With HSE06, we obtain for the As_N-Fe_Ga complex in hexagonal GaN (charge -1, spin 2, about C1 symmetry, nucleus: Ga with 4 N at 1.91 to 1.96 Å, 3.15 Å from the atom with the most spin, mean of 2 alike) (remark: the isotropic part lacks core polarization) a principal ⁶⁹Ga hyperfine value (smallest in size) of 12.7 MHz, a principal ⁶⁹Ga hyperfine value (middle in size) of 13.4 MHz and a principal ⁶⁹Ga hyperfine value (largest in size) of 15.6 MHz.

With rev-vdW-DF2 on r2SCAN+rVV10 geometries, we obtain for the reaction Si-N + HCl → Si-Cl + H-N of one molecule with one Si-N bond in amorphous Si4O5N2 (at one 1.71 Å bond picked as typical, with the attacked Si bonded to 1 O and 3 N, and the leaving N to 3 Si at angles of 113° and 119° to the bond) (remark: the same calculation in r2SCAN+rVV10 missed its lab check on reaction energies; a learned potential made the glass; the attacked bond doesn't fully break) a reaction energy (from the free gas and the empty glass, negative if favourable) of 1.14 eV.

With r2SCAN ΔSCF on r2SCAN+rVV10 geometries, we obtain for a Si atom (bonded to 2 H and 2 I, and to Al of the surface) of intact adsorbed SiH2I2 on clean Al(111) surface (0.91 nm⁻² coverage) (remark: its lab check passed, but had no case like this) a core-level Si 2p3/2 binding energy (from the Fermi level, calibrated to one measured line) of 99.97 eV.

With PBEsol on HSE06 geometries, we obtain for the N_O-N_O complex in cubic Y2O3 (space group Ia-3) (charge -1, spin 1/2, about C2 symmetry, nucleus: O with 4 Y at 2.25 to 2.32 Å, 2.99 Å from the atom with the most spin, mean of 2 alike) (remark: this charge is never the stable one) an isotropic ¹⁷O hyperfine coupling a of -0.93 MHz, an axial ¹⁷O hyperfine coupling b (A∥ = a + 2b) of -1.49 MHz, a quadrupole coupling eQVzz/h of ¹⁷O of -0.81 MHz and a net spin on the atom (in its Voronoi cell) of 0.009 electrons.

Calculations on the hydrolysis TS of the Zr-O bond in the ZrO2 cluster model Zr(OH)3-OZr(OH)3, solvated in water (6 further explicit waters, in pure water, hydrolysis; at this point: Zr-O breaks) with B3LYP-D4/C-PCM yield a Zr-O distance (bond to the leaving group) of 3.191 Å and a magnitude of the imaginary frequency of 67 cm-1.

With ωB97M-V/SMD//B3LYP-D4, we obtain for cleavage of the Si–As bond between SiH2(OH) and AsH2 by NH2O⁻ (aq), cluster model of arsenic-doped Si (associative attack at 1 molar etchant, with 3 more water molecules included explicitly) (remark: this method missed its lab check; in ωB97M-V/SMD it lies below a neighboring minimum, so is no barrier from that side) a Gibbs energy of the second transition state relative to the separated reactants (Si-As breaks, 25 °C) of -14.7 kJ/mol.

With r2SCAN ΔSCF, we obtain for the Ca_Ga-In_Ga complex in β-Ga2O3 (space group C2/m) (charge -1, on the Ga site with 6 O at 1.94 to 2.07 Å, atom: Ca with 6 O at 2.16 to 2.33 Å, part of the defect) (remark: such values missed their lab check, which had only other elements) a core-level Ca 2p binding-energy shift (relative to Ca on Ga's site at charge -1) of 0.03 eV, an initial-state part of the Ca 2p shift (relative to Ca on Ga's site at charge -1) of 0.04 eV and a final-state (screening) part of the Ca 2p shift (relative to Ca on Ga's site at charge -1) of -0.01 eV.

Calculations on a single Sb adatom on TiN(111) with 1 ML of O occupying the sites of the next N layer with r2SCAN+rVV10 (remark: an idealized termination) yield a distance to the nearest O atom (at its lowest site) of 2.05 Å, a height above the clean surface's outermost atom (at its lowest site) of 1.71 Å, a Bader charge (at its lowest site) of 1.31 e and a magnitude of its Hirshfeld spin moment (at its lowest site) of 0.77 μB.

With ωB97M-V//ωB97X-D3(BJ), we obtain for the product complex of the gas-phase silylation ScCp2Cl + SiH4 → Sc(SiH3)CpCl + CpH (singlet) (remark: not checked against measurements) an enthalpy at 298 K relative to the separated reactants of 122.6 kJ/mol.

Calculations on the point defect S_i in cubic BAs (space group F-43m) (at the energy minimum of the migration path) with HSE06 (remark: not checked against measurements) yield a lowest principal value of the elastic dipole (positive if it expands the crystal) (charge 0) of 7.1 eV, a middle principal value of the elastic dipole (positive if it expands the crystal) (charge 0) of 11.0 eV and a highest principal value of the elastic dipole (positive if it expands the crystal) (charge 0) of 42.2 eV.

With HSE06 on r2SCAN+rVV10 geometries, we obtain for AlN, layered hexagonal, buckling suppressed by constraint, cation-site dopants Zn (8.33%) and Ge (8.33%) (fully relaxed, single Al40Zn4Ge4N48 SQS) (remark: not checked against measurements) an energy relative to the wurtzite phase of 267.2 meV per formula unit.

Calculations on the point defect Ag_i in α-Al2O3 (minimum-energy configuration at every charge state) with HSE06 (remark: the same atoms are lower as another defect; the supercell may bias an open shell's anisotropy; not checked against measurements) yield a slope of the formation energy with tensile biaxial strain in the (001) plane (charge +3, Fermi level at the valence band top) of -117 meV/% and a slope of the formation energy with tensile strain under uniaxial stress along [100] (charge +3, Fermi level at the valence band top) of -41 meV/%.